Simulation summary

## β-hafnium nitride bromide
r2SCAN+rVV10 results
calculated band gap: 2.11 eV

## BiSb3Se3Te3 (R3m), +0.8% uniaxial strain along [100]
PBE+D3(BJ) results
a-axis length: 4.201 angstrom
unit cell dimension c: 57.92 angstrom
ρ$_{calc}$: 6.753 g/cc
average nearest-neighbour interatomic distance: 2.948 angstrom
shortest center-to-vertex distance in the Se coordination polyhedron: 2.820 angstrom
maximum first-shell bond length around selenium: 3.078 angstrom

## cubic ordered AlAs$_{0.5}$Sb$_{0.5}$ (F$\bar{4}$3m), -0.5% (001) biaxial strain
HSE06@PBE results
calculated E$_g$^dir: 1.144 eV

## monoclinic Cd$_4$SSe$_2$Te (Pm), -2% (001) biaxial strain
r²SCAN results
electron effective mass m*: 0.11 mₑ

## L12 Fe$_3$Pt (Pm$\bar{3}$m)
r2SCAN+rVV10 results
remark: doubtful: it includes the strain energy of another functional's geometry
formation energy per atom: -0.13 eV atom⁻¹

## cubic manganese (Mn) (Fm$\bar{3}$m)
PBEsol results
ρ$_{calc}$: 8.732 g/cc
average nearest-neighbour interatomic distance: 2.454 angstrom
a-axis length: 3.470 angstrom
average distance from the Mn site to its 12 nearest neighbors: 2.454 angstrom
experiment: Mn (body-centred cubic): density = 7.43 g/cm³

## rhombohedral Hg$_2$Mg$_3$S$_4$Se (R3m), +1% (0001) biaxial strain
PW91 results
directionally averaged hole effective mass (harmonic mean): 0.249 mₑ
elastic strain energy: 1.418 meV atom⁻¹
mean biaxial stress (tension positive): 0.886 GPa

## tetragonal ordered Hf$_{0.5}$Ti$_{0.5}$O$_2$ (P$\bar{4}$m2)
PBEsol results
remark: doubtful
directionally averaged hole effective mass (harmonic mean): 1.152 mₑ

## tetragonal NaSbTe$_2$ (P4/mmm)
PBE+D3(BJ) results
relative total energy (P3m1 phase taken as zero): -114.0 meV atom⁻¹

## ZnSc2TiO6 (R3)
HSE06 results
calculated band gap: 4.93 eV

## hexagonal Co$_2$Cu$_2$InAl (P$\bar{6}$m2)
PBE results
magnetic moment per atom: 0.32 μB/atom

## cubic In$_2$Cu (Fm$\bar{3}$m)
PBEsol results
bulk elastic modulus: 71 GPa

## Ta2CS (R-3m), -1.2% biaxial strain in the (10-10) plane
PBEsol results
remark: without LO-TO splitting
top zone-centre optical mode: 733 cm-1

## tetragonal ordered In$_{0.5}$Al$_{0.5}$N (I$\bar{4}$2d), +1.2% (001) biaxial strain
HSE06@PBE results
calculated band gap: 2.39 eV
experiment: In0.5Al0.5N (alloy, wurtzite, P63mc): optical gap = 2.56 eV (film, sputtered on sapphire, degenerate n-type 10^20-10^21 cm-3, Burstein-Moss shifted)

## monoclinic CoPtPd$_2$Si$_4$ (Pm), +0.75% [001] uniaxial strain
PBE results
calculated band gap: 0.00 eV

## trigonal Y$_3$Al$_2$BN$_6$ (P3m1)
LAK results
mean atomic volume: 13.9 Å³ per atom

## hexagonal HfAuGa (P$\bar{6}$m2)
AM05 results
N(E) within ~0.4 eV of E$_F$: 0.481 states/eV per atom

## rhombohedral H$_2$ZrMoO$_6$ (R$\bar{3}$)
PBE results
mean atomic volume: 9.2 Å³ per atom

## hexagonal MgZrIr$_6$Si$_4$ (P6/mmm)
PBE results
N(E) within ~0.4 eV of E$_F$: 0.366 states/eV per atom

## Ba2SrTi3O9 (P4mm), -1.2% biaxial strain in the (001) plane
PET-OMAD-S (machine-learned potential) results
elastic strain energy: 3.189 meV atom⁻¹
mean biaxial stress (tension positive): -3.454 GPa

## rhombohedral ordered SnS$_{0.4}$Se$_{0.6}$ (R$\bar{3}$m), -3% [100] uniaxial strain, lateral dimensions fixed
PW91 results
calculated band gap: 0.00 eV

## monoclinic Pb$_5$HgSTe$_5$ (Cm)
PBE results
directionally averaged hole effective mass (harmonic mean): 0.559 mₑ

## gamma-silicon nitride (Fd$\bar{3}$m), at a pressure of 4.5 GPa
RPBE results
calculated E$_g$^dir: 3.365 eV
experiment: Si3N4 (c (cubic), Fd-3m) at ambient pressure: band gap = 4.8 eV

## PtAsF, sheet, uniaxially strained in-plane by +3%, normal to a shortest lattice vector
LDA results
remark: without LO-TO splitting
top zone-centre optical mode: 344 cm-1

## hexagonal ordered W$_{0.5}$Mo$_{0.5}$Te$_2$ (P$\bar{6}$m2)
rev-vdW-DF2 results
calculated E$_g$^dir: 0.924 eV

## trigonal ZrVS$_2$Te$_2$ (P3m1)
PBE+D3(BJ) results
calculated band gap: 0.00 eV

## rhombohedral ordered Ga$_{0.2}$Al$_{0.8}$P (R3m)
PBE results
electron effective mass m*: 0.35 mₑ

## tetragonal RuCoAl$_2$ (P4/mmm), -1.6% (001) biaxial strain
SevenNet-l3i5 (machine-learned potential) results
remark: without LO-TO splitting
top zone-centre optical mode: 341 cm-1

## orthorhombic Na$_4$AgCl$_5$ (Immm), -1.5% [010] uniaxial strain, lateral dimensions fixed
PBE results
electron effective mass m*: 0.45 mₑ

## rhombohedral Au$_2$C$_3$I (R$\bar{3}$m)
SevenNet-l3i5 (machine-learned potential) results
formation energy per atom: 1.70 eV atom⁻¹

## MgGeSb2 (Pna21), +1% biaxial strain in the (001) plane
PBEsol results
mean atomic volume: 31.6 Å³ per atom

## monoclinic BST50 (BaSrTi$_2$O$_6$) (Cm), +0.8% (010) biaxial strain
MACE-MPA-0 (machine-learned potential) results
mean atomic volume: 13.1 Å³ per atom